[PET-OMAD-S (machine-learned potential)] TiTaAl4 in Amm2: V/N = 15.6 Å^3/atom
[PET-MAD-S 1.6 (machine-learned potential)] orthorhombic IrWO₄(010) in #65, film thickness 10.1 Å: surface energy γ = 1.06 J/m2
[r²SCAN+D3(BJ)] β-lead monoxide, sheet, 1-layer slab: formation energy per atom = -1.22 eV per atom
[PET-MAD-S 1.6 (machine-learned potential)] trigonal WNb₂CN₂ in #156, neutral missing niobium atom (V_Nb) (next to 3 C and 3 N), 24-site supercell, all Δμ = 0 relative to the elemental phases: E_form = 3.62 eV
[RPBE] tetragonal AlCoRhTi(110) in #99, film thickness 4.2 Å: density of states N(E) averaged over approximately E_F ± 0.2 eV = 0.758 states/eV per atom
[PBE] monoclinic TiZrHf₄N₄ in #6: formation energy per atom = -1.57 eV per atom
[PBEsol] ScInN2 in P2/m, S substituting for N (site 4 of 4), 1 in 12: lattice parameter a = 5.646 Å, b = 3.289 Å, lattice constant c = 8.032 Å, average of the 6 shortest interatomic distances from the doping site = 2.463 Å, ΔV/V (per-atom volumes) = 4.628 %
[PBEsol] Si2CGe in R3m, (11-20) surface, 10.0 Å film: surface energy γ = 0.55 J/m2
[PBE] orthorhombic MoWO₆ in #38, sheet, 1-layer slab (remark: doubtful): vacuum work function = 8.66 eV
[PBE+D3(BJ)] monoclinic Bi₂Sb₆SeSTe₁₀ in #6: V/N = 30.8 Å^3/atom
[SevenNet-l3i5 (machine-learned potential)] rhombohedral LiNaN₂O₆ in #148, zinc substitutional on lithium (Zn_Li), 1-in-4 replacement: substitution energy = 1.66 eV
[PBEsol] SnGeSSe₃, sheet: lattice parameter a = 3.652 Å, b = 6.327 Å, average nearest-neighbour interatomic distance = 2.527 Å, out-of-plane distance between the outermost atoms = 3.097 Å, avg. distance from Sn to its 6 NNs = 2.646 Å, avg. distance from Ge to its 6 NNs = 2.550 Å
[PET-MAD-S 1.6 (machine-learned potential)] monoclinic KSbS₂(001) in #15, film thickness 8.9 Å: surface energy γ = 0.17 J/m2
[PBE+D3(BJ)] monoclinic RhTiCl₆ in #5, sheet, N = 2 layers: highest spin magnetic moment among all atomic sites = 0.412 μ_B
[PBEsol] trigonal Al₁₀MoW in #149, tin substitutional on aluminum (Sn_Al) (site 5 of 5), 1-in-30 replacement (remark: doubtful: it includes the strain energy of another functional's geometry): substitution energy = 0.96 eV
[SevenNet-l3i5+D3(BJ) (machine-learned potential)] monoclinic BiSb₃Se₄Te₂ in #6, sheet, N = 2 layers: cleavage energy = 0.41 J/m2
[PBEsol] KBiS2 in R-3m, (11-20) surface, 12.3 Å film: surface energy γ = 0.40 J/m2
[PBE] monoclinic AlSc₅N₆ in #12: G_H = 148.1 GPa, Young's modulus (Voigt–Reuss–Hill average) = 357.4 GPa, Poisson's ratio (Hill) = 0.206
[PW91] beta-Si3N4 in P63/m, (0001) surface, 5.8 Å film: CBM depth below vacuum = 3.98 eV [measured: Si3N4 (amorphous): electron affinity = 2.1 eV]
[PBEsol] triclinic AlGaIn₂As₂P₂ in #1, lead substitutional on indium (Pb_In) (site 1 of 4), 1-in-8 replacement: lattice parameter a = 4.095 Å, b = 7.127 Å, lattice constant c = 14.15 Å, average of the 4 shortest interatomic distances from the doping site = 2.692 Å, ΔV/V (per-atom volumes) = 1.440 %
[PBE] ZrTiO₄ (zirconium titanate), (100) film, thickness: approx. 8 Å: CBM depth below vacuum = 3.86 eV
[rev-vdW-DF2] monoclinic PtSnS₄ in #12, sheet, 1-layer slab: cleavage energy = 0.30 J/m2
[PBE+U] tetragonal V₂InYO₈ in #82: V/N = 11.9 Å^3/atom
[PBE] trigonal Nb₂S₂SeTe in #156, neutral missing selenium atom (V_Se), 24-site supercell, all Δμ = 0 relative to the elemental phases (remark: doubtful: it includes the strain energy of another functional's geometry): E_form = 2.07 eV